DFT results

At the r²SCAN level, IrAuS4 (P2/m) (biaxial ε∥ = +1.5%, (001) plane) shows a strain energy per atom of 5.326 meV atom⁻¹ and a mean in-plane stress (negative in compression) of 2.933 GPa. According to PET-OMat-S (machine-learned potential), Ti2NbCu6Al3 (P4/mmm) (-1.5% (001) biaxial strain, out-of-plane dimension fixed) has a strain energy per atom of 5.583 meV atom⁻¹ and a mean in-plane stress (negative in compression) of -4.412 GPa. At the EAM (force field) level, CoCu3Al6 (P3m1) (uniaxial strain ε = -1.5% along [1-100]) shows a strain energy per atom of 0.345 meV atom⁻¹ and an axial stress under uniaxial loading (tensile positive) of -0.550 GPa. At the r²SCAN level, BeHg4Se5 (I-4) (+1.6% biaxial strain in the (100) plane, other dimensions held) shows a strain energy per atom of 4.786 meV atom⁻¹ and a mean in-plane stress (negative in compression) of 1.778 GPa. At the PET-MAD-S 1.6+D3(BJ) (machine-learned potential) level, ZrSn2S4Se2 (C2/m) (biaxial ε∥ = -1.5%, (001) plane) shows a strain energy per atom of 4.857 meV atom⁻¹ and a mean in-plane stress (negative in compression) of -2.180 GPa. According to SevenNet-0 (machine-learned potential), MoRh6Sn (P4/mmm) (+2% (001) biaxial strain, out-of-plane dimension fixed) has a strain energy per atom of 18.34 meV atom⁻¹ and a mean in-plane stress (negative in compression) of 9.325 GPa. At the PET-OMat-S (machine-learned potential) level, BaEuCu2Se2F2 (P4mm) (+2% (001) biaxial strain, out-of-plane dimension fixed) shows a strain energy per atom of 6.321 meV atom⁻¹ and a mean in-plane stress (negative in compression) of 2.474 GPa. According to PET-MAD-S 1.6 (machine-learned potential), CV2 (P-3m1) (uniaxial strain ε = +1.2% along [0001]) has a strain energy per atom of 2.181 meV atom⁻¹ and an axial stress under uniaxial loading (tensile positive) of 5.161 GPa. According to MACE-MPA-0 (machine-learned potential), Y2Au3Si (Pmm2) (+1.5% biaxial strain in the (100) plane, other dimensions held) has a strain energy per atom of 8.039 meV atom⁻¹ and a mean in-plane stress (negative in compression) of 3.880 GPa. According to rev-vdW-DF2, As2S2Se (R-3m) (biaxial ε∥ = +0.75%, (0001) plane) has a strain energy per atom of 0.916 meV atom⁻¹ and a mean in-plane stress (negative in compression) of 0.940 GPa. According to GFN1-xTB (tight binding), B7N3P3As (Imm2) (under uniaxial strain of +2.4% in the [001] direction, other dimensions fixed) has a strain energy per atom of 6.861 meV atom⁻¹ and an axial stress under uniaxial loading (tensile positive) of 9.627 GPa. According to r2SCAN+D3(BJ), Hf2ZrTiSe8 (P2) (+1.6% (100) biaxial strain, out-of-plane dimension fixed) has a strain energy per atom of 5.345 meV atom⁻¹ and a mean in-plane stress (negative in compression) of 2.251 GPa. At the CHGNet 0.3.0 (machine-learned potential) level, Mn4CoPtNi4 (P4/m) (+3% biaxial strain in the (001) plane, other dimensions held) (remark: not the ground state) shows a strain energy per atom of 9.806 meV atom⁻¹ and a mean in-plane stress (negative in compression) of 4.915 GPa. At the GGA-PBEsol level, titanium dioxide(B) (C2/m) (under uniaxial strain of +1% in the [100] direction, other dimensions fixed) shows a strain energy per atom of 0.887 meV atom⁻¹ and an axial stress under uniaxial loading (tensile positive) of 2.868 GPa. According to MACE-MPA-0 (machine-learned potential), YUO4 (P4/mmm) (biaxial ε∥ = +0.8%, (001) plane) has a strain energy per atom of 2.323 meV atom⁻¹ and a mean in-plane stress (negative in compression) of 3.567 GPa. At the PET-OMat-S (machine-learned potential) level, VPdAu (Pmmm) (+2% uniaxial strain along [001], other dimensions held) shows a strain energy per atom of 4.508 meV atom⁻¹ and an axial stress under uniaxial loading (tensile positive) of 4.542 GPa. At the PET-OMat-S+D3(BJ) (machine-learned potential) level, Ga3AlAs3Sb (R3m) (biaxial ε∥ = -1.2%, (0001) plane) shows a strain energy per atom of 3.007 meV atom⁻¹ and a mean in-plane stress (negative in compression) of -1.690 GPa. According to rVV10, Sc2SeTe2 (R-3m) (biaxial ε∥ = +0.8%, (0001) plane) has a strain energy per atom of 0.998 meV atom⁻¹ and a mean in-plane stress (negative in compression) of 0.713 GPa. At the AM05 level, wolframite InTaO4 (P2/c) (+0.75% shear strain between [100] and [010]) shows a strain energy per atom of 0.149 meV atom⁻¹ and a shearing stress (τ) of 0.515 GPa. At the MEAM (force field) level, SiC (P3m1) (-1% biaxial strain in the (11-20) plane) shows a strain energy per atom of 3.132 meV atom⁻¹ and a mean in-plane stress (negative in compression) of -4.875 GPa. At the SevenNet-0 (machine-learned potential) level, La3LuSc2O9 (P3m1) (biaxial ε∥ = -2%, (0001) plane) shows a strain energy per atom of 8.122 meV atom⁻¹ and a mean in-plane stress (negative in compression) of -4.690 GPa. At the MACE-MPA-0 (machine-learned potential) level, RuAl2 (I4/mmm) (+1% uniaxial strain along [001]) shows a strain energy per atom of 1.078 meV atom⁻¹ and an axial stress under uniaxial loading (tensile positive) of 2.482 GPa. At the GGA-PBEsol level, La2Y3LuO9 (P3m1) (-1.2% uniaxial strain along [0001]) shows a strain energy per atom of 0.785 meV atom⁻¹ and an axial stress under uniaxial loading (tensile positive) of -1.325 GPa. According to SevenNet-0 (machine-learned potential), ZrRuSi (Pnma) (uniaxial strain ε = +1.2% along [001]) has a strain energy per atom of 0.626 meV atom⁻¹ and an axial stress under uniaxial loading (tensile positive) of 1.003 GPa.